crystal; symmetry; system; functional; remark; result; measured
TaPtS4; P2/m; -; rev-vdW-DF2; -; "density 7.069 g/cm³; mean distance to the nearest neighbour 2.436 Å; lattice constant a 5.619 Å; lattice constant b 3.513 Å; lattice constant c 6.000 Å; β of the conventional cell 90.43 °"; -
Ti2TaFe; I4/mmm; -; DFT-PBEsol; -; "density 9.313 g/cm³; mean distance to the nearest neighbour 2.632 Å; lattice constant a 4.232 Å; lattice constant c 13.24 Å; mean distance from the Fe site to its 8 nearest neighbours 2.582 Å"; -
TiSn2Se3Te3; Cm; -; r²SCAN+rVV10; -; "density 5.890 g/cm³; mean distance to the nearest neighbour 2.700 Å; lattice constant a 14.63 Å; lattice constant b 3.834 Å; lattice constant c 9.393 Å; mean distance from the Sn site to its 6 nearest neighbours 2.803 Å"; -
ordered Sr2Cu2As0.5P0.5Bi; P-6m2; -; DFT-r2SCAN; -; "density 6.309 g/cm³; mean distance to the nearest neighbour 2.801 Å; lattice constant a 4.435 Å; lattice constant c 17.44 Å; mean distance from the Cu site to its 3 nearest neighbours 2.560 Å"; -
CoSi; C2/m; -; DFT-r2SCAN; -; "density 6.265 g/cm³; mean distance to the nearest neighbour 2.305 Å; lattice constant a 10.90 Å; lattice constant b 3.628 Å; lattice constant c 4.763 Å; β of the conventional cell 101.6 °"; CoSi (P213): density 6.58 g/cm³
Pt3PbSb2; Cmcm; -; DFT-r2SCAN; -; "density 13.45 g/cm³; mean distance to the nearest neighbour 2.764 Å; lattice constant a 12.66 Å; lattice constant b 7.314 Å; lattice constant c 5.525 Å; mean distance from the Pb site to its 6 nearest neighbours 2.878 Å"; -
BaPd2Si; P63/mmc; -; DFT-r2SCAN; -; "density 6.890 g/cm³; mean distance to the nearest neighbour 2.741 Å; lattice constant a 4.296 Å; lattice constant c 11.40 Å; mean distance from the Pd site to its 6 nearest neighbours 2.609 Å"; -
V3SSe5; Cm; -; r²SCAN+D3(BJ); -; "density 5.388 g/cm³; mean distance to the nearest neighbour 2.440 Å; lattice constant a 12.75 Å; lattice constant b 3.303 Å; lattice constant c 9.915 Å; β of the conventional cell 121.1 °"; -
Bi2InTe4; R3m; R3m ordering, 10% unlike pairs; r²SCAN+D3(BJ); -; "density 7.494 g/cm³; mean distance to the nearest neighbour 3.068 Å; lattice constant a 4.430 Å; lattice constant c 81.62 Å"; -
Fe10Si; C2/m; AFM, alternating (010) planes; DFT-PBEsol; doubtful: the cells may differ in a second way, such as a distortion that only some of them made, so their differences needn't come from the stated change; "density 8.686 g/cm³; mean distance to the nearest neighbour 2.355 Å"; -
BiPd6Zr; P4/mmm; -; DFT-r2SCAN; -; "density 11.68 g/cm³; mean distance to the nearest neighbour 2.817 Å; lattice constant a 4.048 Å; lattice constant c 8.147 Å; mean distance from the Zr site to its 12 nearest neighbours 2.822 Å"; -
InMnRh2; P4/mmm; -; DFT-r2SCAN; -; "density 10.18 g/cm³; mean distance to the nearest neighbour 2.689 Å; lattice constant a 3.134 Å; lattice constant c 6.237 Å; mean distance from the Rh site to its 13 nearest neighbours 2.861 Å"; -